Task: estimate the DFT-PBEsol result for v_In⁰ (site 2 of 2) in Au12AgIn3 [Amm2] (32-atom cell, from the pure elements).
Answer: energy of formation 1.29 eV

Task: estimate the DFT-PBEsol result for v_Rb⁰ (7-fold site) in Rb2FeI4 [P21] (28-atom cell, from the pure elements).
Answer: energy of formation 2.41 eV

Task: estimate the hybrid DFT (HSE06) result for Ge_i⁰ in SrMgIrGe2 [I-4m2] (25-atom cell, from the pure elements) (remark: doubtful: it includes the strain energy of another functional's geometry).
Answer: energy of formation 1.34 eV

Q: What does DFT (r2SCAN) give for Hf_Pt⁰ in Hf6PtSn [Pm-3] (32-atom cell, from the pure elements)?
A: The energy of formation is 3.55 eV.

Q: What does PET-OMAD-S (machine-learned potential) give for v_Cu⁰ (site 1 of 3) in La4Cu3Bi8 [P-4m2] (30-atom cell, from the pure elements)?
A: The energy of formation is -0.03 eV.

Task: estimate the DFT (r2SCAN) result for Mo_Ag⁰ (site 1 of 2) in Mo12PtAg2Al [P2/m] (32-atom cell, from the pure elements).
Answer: energy of formation -1.29 eV

Q: What does hybrid DFT (HSE06) give for Hg_Zn⁰ (site 2 of 5) in Hg3Zn5S4Se4 [Pm] (32-atom cell, from the pure elements) (remark: doubtful: it includes the strain energy of another functional's geometry)?
A: The energy of formation is 1.41 eV.

Task: estimate the hybrid DFT (HSE06) result for v_Se⁰ (site 1 of 2) in ordered ZnS0.5Se0.5 [Pmc21] (32-atom cell, from the pure elements) (remark: doubtful: it includes the strain energy of another functional's geometry).
Answer: energy of formation 3.42 eV

Task: estimate the hybrid DFT (HSE06) result for v_N⁰ (site 7 of 8) in InGa6AlN8 [P3m1] (48-atom cell, from the pure elements) (remark: doubtful: it includes the strain energy of another functional's geometry).
Answer: energy of formation 4.26 eV

Q: What does HSE06+D3(BJ) give for a neutral H interstitial in HfTaTi2Se8 [Cm] (36-atom cell, from the pure elements) (remark: doubtful: it includes the strain energy of another functional's geometry)?
A: The energy of formation is 0.99 eV.

Q: What does PET-OMAD-S (machine-learned potential) give for v_Na⁰ in NaAuPbTe2 [P-1] (30-atom cell, from the pure elements)?
A: The energy of formation is 1.87 eV.

Task: estimate the DFT (r2SCAN) result for Ga_Zn⁰ in SrYZn2Ga2 [P-3m1] (24-atom cell, from the pure elements).
Answer: energy of formation -0.17 eV

Task: estimate the DFT-PBEsol result for v_Ge⁰ in CuGePSe [R3m] (28-atom cell, from the pure elements).
Answer: energy of formation 1.83 eV

Task: estimate the DFT (r2SCAN) result for Sc_Pt⁰ in ScPtAl [Pnma] (24-atom cell, from the pure elements).
Answer: energy of formation 4.50 eV

Task: estimate the DFT-PBEsol result for H_i⁰ in CaPtPb2O6 [Cmmm] (30-atom cell, from the pure elements).
Answer: energy of formation -0.59 eV

Q: What does DFT (LDA) give for v_N⁰ in CaPtN [P42/mmc] (24-atom cell, from the pure elements) (remark: doubtful: it includes the strain energy of another functional's geometry)?
A: The energy of formation is 2.68 eV.

Task: estimate the hybrid DFT (HSE06) result for v_Si⁰ (4-fold site) in YIrPtSi2 [P4/nmm] (40-atom cell, from the pure elements) (remark: doubtful: it includes the strain energy of another functional's geometry).
Answer: energy of formation 1.56 eV

Task: estimate the hybrid DFT (HSE06) result for Hf_Mg⁰ in MgHfPtZn [F-43m] (32-atom cell, from the pure elements) (remark: doubtful: it includes the strain energy of another functional's geometry).
Answer: energy of formation 0.19 eV

Q: What does DFT (r2SCAN) give for Cr_i⁰ in AuInCr4S8 [F-43m] (28-atom cell, from the pure elements)?
A: The energy of formation is 2.05 eV.

Task: estimate the DFT-PBEsol result for v_Zr⁰ (3-fold site) in Zr4CuC2N [R-3m] (32-atom cell, from the pure elements).
Answer: energy of formation 4.35 eV

Q: What does AM05 give for Ar_i⁰ in BaH2O7Br2 [C2/c] (24-atom cell, from the pure elements) (remark: doubtful: it includes the strain energy of another functional's geometry)?
A: The energy of formation is 1.29 eV.

Q: What does r2SCAN+rVV10 give for a neutral O interstitial in MgSc2MoO6 [R3] (40-atom cell, from the pure elements) (remark: doubtful: it includes the strain energy of another functional's geometry)?
A: The energy of formation is -1.47 eV.

Task: estimate the vdW-DF-C09 result for v_Ge⁰ (site 2 of 3) in ordered Sn0.5Ge0.5Te [C2] (36-atom cell, from the pure elements) (remark: doubtful: it includes the strain energy of another functional's geometry).
Answer: energy of formation 0.80 eV

Task: estimate the DFT (r2SCAN) result for Ga_Si⁰ (site 3 of 3) in Sr2Pt3GaSi4 [P-4m2] (30-atom cell, from the pure elements).
Answer: energy of formation -0.11 eV